When In2O3-WO3-GeO2-SiO2 glass (molar ratio 48.1:26.7:16.3:8.9) is calculated with r²SCAN (remark: a learned potential made the glass), the ε_s is 14.6.
We ran r2SCAN with HSE06's shift on In2O3-SnO2-ZnO glass (32.1 mol% SnO2 and 15.3 mol% ZnO, balance In2O3) (remark: a learned potential made the glass) and found that its real part of the refractive index at 633 nm is 2.146.
We ran r²SCAN on SiO2-MgO glass (molar ratio 89:11) (remark: a learned potential made the glass) and found that its energy of formation per atom is -2.893 eV atom⁻¹.
When Hf0.56Sc0.44O0.98N0.53 glass is calculated with r2SCAN with HSE06's shift (remark: a learned potential made the glass), the theoretical optical band gap E_g from the Tauc plot is 3.49 eV and the real part of the refractive index at 633 nm is 2.359.
When amorphous Ga27Ge11Se62 is calculated with r2SCAN+rVV10 (remark: a learned potential made the glass), the density ρ is 4.651 g cm⁻³, the Young's modulus is 32.9 GPa, the average atomic coordination is 3.03, the average nearest-neighbor bond length is 2.425 Å and the ΔE_form is -0.464 eV atom⁻¹.
We ran r2SCAN+rVV10 on amorphous Ge5S60Se35 (remark: a learned potential made the glass) and found that its density ρ is 2.926 g cm⁻³, its Young's modulus is 10.6 GPa, its average atomic coordination is 2.10, its average nearest-neighbor bond length is 2.194 Å and its ΔE_form is 0.0488 eV atom⁻¹.
When ZrO2-La2O3-Al2O3 glass (molar ratio 58.2:22.7:19.1) is calculated with r²SCAN (remark: a learned potential made the glass), the ε_s is 21.4.
When SnO2-MgO-Ga2O3-ZnO glass (molar ratio 60.9:22.8:8.7:7.6) is calculated with r²SCAN (remark: a learned potential made the glass), the ε_s is 13.2.
We ran r2SCAN with HSE06's shift on amorphous Hf40Ta35La25 oxide (remark: a learned potential made the glass) and found that its theoretical optical band gap E_g from the Tauc plot is 5.00 eV and its real part of the refractive index at 633 nm is 2.099.
We ran r²SCAN on Ge28Se28Sb24Te20 glass (remark: a learned potential made the glass) and found that its ε_s is 27.8.
When La2O3-Al2O3-SiO2 glass (molar ratio 45:21.7:33.3) is calculated with r²SCAN (remark: a learned potential made the glass), the energy of formation per atom is -3.425 eV atom⁻¹.
When Si0.61Y0.39O0.81N0.66 glass is calculated with r2SCAN with HSE06's shift (remark: a learned potential made the glass), the theoretical optical band gap E_g from the Tauc plot is 4.59 eV and the real part of the refractive index at 633 nm is 1.947.
When amorphous Ga13Si7Te59.2Se20.8 is calculated with r2SCAN+D3 (remark: a learned potential made the glass), the energy of formation per atom is -0.128 eV atom⁻¹.
When amorphous Zr55Hf21Ba17Sc7 oxide is calculated with r2SCAN with HSE06's shift (remark: a learned potential made the glass), the theoretical optical band gap E_g from the Tauc plot is 5.27 eV and the real part of the refractive index at 633 nm is 2.067.
We ran r2SCAN+rVV10 on Nb2O5-TiO2 glass (molar ratio 62.6:37.4) (remark: a learned potential made the glass) and found that its density ρ is 4.301 g cm⁻³, its Young's modulus is 80.3 GPa, its average coordination number of the cations is 5.63, its average nearest-neighbor bond length is 1.955 Å and its ΔE_form is -2.93 eV atom⁻¹.
We ran r2SCAN with HSE06's shift on ZnO-MgO-In2O3 glass (molar ratio 48:35.1:17) (remark: a learned potential made the glass) and found that its real part of the refractive index at 633 nm is 2.002.
We ran r2SCAN with HSE06's shift on amorphous Hf74Si19Al7 oxide (remark: a learned potential made the glass) and found that its theoretical optical band gap E_g from the Tauc plot is 5.72 eV and its real part of the refractive index at 633 nm is 1.937.
We ran r2SCAN+rVV10 on SnO2-SiO2-In2O3 glass (molar ratio 66.7:30.8:2.6) (remark: a learned potential made the glass) and found that its density ρ is 5.183 g cm⁻³, its Young's modulus is 96.0 GPa, its average coordination number of the cations is 5.23, its average nearest-neighbor bond length is 1.965 Å and its ΔE_form is -2.05 eV atom⁻¹.
When amorphous Ge41As20Te39 is calculated with r2SCAN with HSE06's shift (remark: a learned potential made the glass; this method failed a lab check: Tauc gap, between like materials), the theoretical optical band gap E_g from the Tauc plot is 0.454 eV.
We ran r2SCAN+rVV10 on ZnO-In2O3-Ga2O3 glass (27 mol% In2O3 and 8.1 mol% Ga2O3, balance ZnO) (remark: a learned potential made the glass) and found that its density ρ is 6.150 g cm⁻³, its Young's modulus is 102 GPa, its average coordination number of the cations is 4.76, its average nearest-neighbor bond length is 2.055 Å and its ΔE_form is -1.70 eV atom⁻¹.
When amorphous Sn59Mg15Zn14In12 oxide is calculated with r2SCAN+rVV10 (remark: a learned potential made the glass), the density ρ is 6.159 g cm⁻³, the Young's modulus is 113 GPa, the average coordination number of the cations is 5.48, the average nearest-neighbor bond length is 2.066 Å and the ΔE_form is -1.88 eV atom⁻¹.
We ran r²SCAN on amorphous La51Ta28Ti21 oxide (remark: a learned potential made the glass) and found that its ε_s is 21.1.
We ran r2SCAN with HSE06's shift on SnO2-Al2O3 glass (molar ratio 76.5:23.5) (remark: a learned potential made the glass) and found that its theoretical optical band gap E_g from the Tauc plot is 2.78 eV and its real part of the refractive index at 633 nm is 1.954.
We ran r2SCAN+rVV10 on ZnO-SiO2 glass (molar ratio 77:23) (remark: a learned potential made the glass) and found that its density ρ is 4.613 g cm⁻³, its Young's modulus is 83.1 GPa, its average coordination number of the cations is 4.11, its average nearest-neighbor bond length is 1.903 Å and its ΔE_form is -1.99 eV atom⁻¹.